{"formula": "Hf2PbSrO6", "sg": "Pmm2", "xc": "PBE+U", "remark": "doubtful", "electron band mass [m₀]": 1.08}
{"formula": "W4SSe7", "sg": "Pm", "case": "+1.2% shear strain between [010] and [001]", "xc": "PBE+D3(BJ)", "remark": "doubtful", "electron band mass [m₀]": 0.45}
{"formula": "Cd3PbSe4", "sg": "Cm", "xc": "DFT-LDA", "remark": "doubtful: the k-points may have missed a band edge, or a crossing of bands", "electron band mass [m₀]": 0.31}
{"formula": "Al8Te2Se3S3", "sg": "Cm", "case": "-2.25% biaxial strain in the (100) plane", "xc": "rev-vdW-DF2", "electron band mass [m₀]": 0.46}
{"formula": "K2NaAlF6", "sg": "Fm-3m", "xc": "DFT (PBEsol)", "electron band mass [m₀]": 0.53}
{"formula": "MgZn3O4", "sg": "Cc", "case": "-3% biaxial strain in the (001) plane", "xc": "GLLB-SC", "electron band mass [m₀]": 0.30}
{"formula": "ilmenite-type MnGeO3", "sg": "R-3", "case": "at 10 GPa", "xc": "r2SCAN meta-GGA", "electron band mass [m₀]": 0.34}
{"formula": "GeSn3Zn2O6", "sg": "P4mm", "xc": "rev-vdW-DF2", "remark": "doubtful", "electron band mass [m₀]": 0.99}
{"formula": "magnesium chromite", "sg": "I4_1/amd", "case": "+3% biaxial strain in the (001) plane", "xc": "r2SCAN meta-GGA", "electron band mass [m₀]": 0.92}
{"formula": "β-Si3N4", "sg": "P63/m", "xc": "DFT-LDA", "electron band mass [m₀]": 0.49, "experiment": "Si3N4 (amorphous): electron mass = 0.5 m_e (film, approximate value)"}
{"formula": "Mo3WSSe7", "case": "two-dimensional (2D) nanosheet, +2% biaxial strain in its plane", "xc": "r2SCAN meta-GGA", "electron band mass [m₀]": 0.41}
{"formula": "SnGe3Se4", "sg": "Pm", "xc": "DFT (PBE)", "electron band mass [m₀]": 0.22}